At the transition-state theory on optB88-vdW//r2SCAN+rVV10 level, the reaction N-H* + Ru(EtCp)2 → N-Ru(EtCp)* + EtCpH (Ru(EtCp)2 = bis(ethylcyclopentadienyl)ruthenium) at a full inhibitor layer of methanesulfonic acid (bound by MeSO3H + NH2* → CH3SO3* + NH3; 3.4 per nm²), less one molecule per cell, on a-Si3N4 slab terminated by NH2 (4.3 nm⁻²) and NH (4.3 nm⁻²) (in-plane cell area 1.16 nm², pressure of the gas 10 Pa) (remark: not checked against measurements; a spectator ligand has slipped on or left its metal; an unconfirmed saddle; its edge-sharing tetrahedra may be unusually reactive; one patch of a glass that a learned potential made; the separated products may be too high; the slab has a lower form; with estimated vibrations) shows a log₁₀ of the net reaction rate per surface site (s⁻¹) at 150 °C, side reactions ignored of -26.0, a log₁₀ of the net reaction rate per surface site (s⁻¹) at 250 °C, side reactions ignored of -21.3 and a log₁₀ of the net reaction rate per surface site (s⁻¹) at 350 °C, side reactions ignored of -18.1.
At the transition-state theory on r2SCAN+rVV10 level, the reaction FC6H4NH2 → C6H5FN* + H* (by N-H scission, opening one of the surface's Si-O bonds) on methyl-terminated amorphous SiO2 with residual OH (2.8 Si-CH3 and 1.4 OH per nm²), a model of SiOCH (in-plane cell area 1.45 nm², pressure of the gas 10 Pa) (remark: this method missed its lab check on sticking probabilities; one patch of a glass that a learned potential made; the product can fall back, so it assumes a further step that takes 1 s; the slab may have a lower form) shows a log₁₀ of the net reaction rate per surface site (s⁻¹) at 150 °C, side reactions ignored of -8.3, a log₁₀ of the net reaction rate per surface site (s⁻¹) at 250 °C, side reactions ignored of -9.2, a log₁₀ of the net reaction rate per surface site (s⁻¹) at 350 °C, side reactions ignored of -10.0 and a log₁₀ of the net reaction rate per surface site (s⁻¹) at 450 °C, side reactions ignored of -10.5.
According to transition-state theory on optB88-vdW//r2SCAN+rVV10, the reaction Ru(tmm)(CO)3 → Ru(tmm)(CO)3* (between the inhibitors; Ru(tmm)(CO)3 = tricarbonyl(trimethylenemethane)ruthenium) at a full inhibitor layer of benzaldehyde (bound by benzaldehyde → C7H5O* + ½ H2; 2.5 per nm²), less one molecule per cell, on bare ruthenium(0001) (in-plane cell area 1.57 nm², pressure of the gas 10 Pa) (remark: not checked against measurements; from a constrained structure, not a true saddle; the inhibitors move aside, over an unknown barrier; the top may be a constrained point on the way into the layer; with estimated vibrations) has a log₁₀ of the net reaction rate per surface site (s⁻¹) at 150 °C, side reactions ignored of 1.0, a log₁₀ of the net reaction rate per surface site (s⁻¹) at 250 °C, side reactions ignored of 0.5 and a log₁₀ of the net reaction rate per surface site (s⁻¹) at 350 °C, side reactions ignored of 0.2.
According to transition-state theory on optB88-vdW//r2SCAN+rVV10, the reaction O-H* + MoO2Cl2 → O-MoO2Cl* + HCl at a full inhibitor layer of hexanethiol (bound by HexSH + OH* → C6H13S* + H2O; 4.5 per nm²), less one molecule per cell, on amorphous Al2O3 with 7.2 OH per nm² (1.11 nm² cell, gas at 10 Pa) (remark: not checked against measurements; from a constrained structure, not a true saddle; one patch of a glass that a learned potential made; the separated products may be too high; the slab has a lower form; with estimated vibrations) has a log₁₀ of the net reaction rate per surface site (s⁻¹) at 250 °C, side reactions ignored of -4.8, a log₁₀ of the net reaction rate per surface site (s⁻¹) at 400 °C, side reactions ignored of -3.8 and a log₁₀ of the net reaction rate per surface site (s⁻¹) at 550 °C, side reactions ignored of -3.1.
According to transition-state theory on optB88-vdW//r2SCAN+rVV10, the reaction O-H* + HfCpCl3 → O-Hf(C5H5)Cl2* + HCl (HfCpCl3 = trichloro(cyclopentadienyl)hafnium) on a-HfO2 with a surface OH coverage of 6.7 per nm² (in-plane cell area 1.19 nm², pressure of the gas 10 Pa) (remark: r2SCAN+rVV10 missed its lab check on sticking probabilities; from a constrained structure, not a true saddle; one patch of a glass that a learned potential made; with estimated vibrations) has a log₁₀ of the net reaction rate per surface site (s⁻¹) at 150 °C, side reactions ignored of 1.3, a log₁₀ of the net reaction rate per surface site (s⁻¹) at 250 °C, side reactions ignored of 3.4, a log₁₀ of the net reaction rate per surface site (s⁻¹) at 350 °C, side reactions ignored of 4.0 and a log₁₀ of the net reaction rate per surface site (s⁻¹) at 450 °C, side reactions ignored of 4.0.